Computed values

Compound & Symmetry & System & Functional & Remark & Result \\
\hline
TiNb4S8 & P63/mmc & - & r2SCAN & - & ΔH$_{f}$ -1.43 eV/atom \\
Cu$_{2}$MoO$_{4}$ & Fddd & hydrogen interstitial, in the growth environment that most promotes this defect & r²SCAN with HSE06 band edges & - & formation energy in the +1 charge state with the Fermi level at the valence band maximum 0.45 eV; formation energy in the 0 charge state with the Fermi level at the valence band maximum 1.52 eV; formation energy in the -1 charge state with the Fermi level at the valence band maximum 2.66 eV \\
4H-SiC & P63mc & P on C's site next to interstitial F & HSE06 & P_C–F_i(+2) is lower with its parts further apart & transition level ε(2+/0) measured from the VBM 0.29 eV; transition level ε(2+/0) measured down from the CBM 2.85 eV \\
trimanganese silicide & Pmmn & (010)-oriented surface, top layer 2 Mn, then MnSi & r2SCAN & - & vacuum work function 3.74 eV \\
Hg$_{2}$Ge$_{2}$AsP$_{3}$ & C2 & carbon substitutional on arsenic & r²SCAN with HSE06 band edges & - & transition level ε(0/-) measured from the VBM 0.01 eV; transition level ε(0/-) measured down from the CBM 0.48 eV \\
La$_{4}$N$_{2}$Se$_{3}$ & C2/c & (110)-oriented surface, top layer LaN, then Se, from the bulk band edges & r²SCAN+rVV10 & - & EA 2.55 eV \\
CdCN2 & R-3m & (11-20) surface, ending in CdCN2 over CdCN2 & r2SCAN & - & E$_{CBM}$ − E$_{SS}$ (lowest unoccupied surface state) 0.22 eV; direction-averaged surface stress (tensile positive) 0.6 N/m \\
D03 Ta$_{3}$W & - & isolated Zr impurity & r2SCAN & it replaces W; with a chemical potential of -0.21 eV for the replaced atom & heat of solution ΔH$_{sol}$ from the pure element 0.60 eV \\
beta-Ga2O3 & C2/m & Zn on Ga's site next to Zr on Ga's site & r2SCAN & - & transition level ε(+/0) measured from the VBM 0.00 eV \\
rutile GeO2 & P42/mnm & C on O's site & DD-RSH-CAM & further charges may be stable & spectral width of the emission at T = 300 K (h⁺ capture, initial q = -1) 0.68 eV \\
Zr5Sn3S & P63/mcm & (10-10) surface, ending in Sn over Zr & r2SCAN & - & vacuum work function 4.37 eV \\
Ca$_{2}$PdAuAs$_{2}$ & P-6m2 & (10-10)-oriented surface, top layer a half layer of PdAs, then AuAs and, on the other side, top layer a half layer of PdAs, then 2 Ca & r2SCAN & - & average surface formation energy 1.09 J/m^2; half the trace of the mean surface stress tensor (tensile positive) 0.8 N/m \\
tin sesquioxide & R-3 & tin-site vacancy, 6c site at fractional coordinates (0, 0, 0.11), growth optimized for forming this defect & r²SCAN+rVV10 with HSE06 band edges & further charges may be stable & energy of defect formation with the Fermi level at the gap centre 2.23 eV \\
NaAlTe$_{2}$ & I4/mcm & (110)-oriented surface, top layer a half layer of Na, then Te & r²SCAN+rVV10 & - & direction-averaged surface stress (tensile positive) 0.0 N/m \\
GeSiTe$_{3}$ & P-31m & (0001)-oriented surface, top layer 3 Te, then Si & r²SCAN+rVV10 & - & Δz of surface Te (positive away from the slab center) -0.01 angstrom \\
B3 aluminum antimonide & - & titanium substitutional on aluminum, in the growth environment that most promotes this defect & r²SCAN+rVV10 with HSE06 band edges & - & energy of defect formation with the Fermi level at the gap centre 1.69 eV \\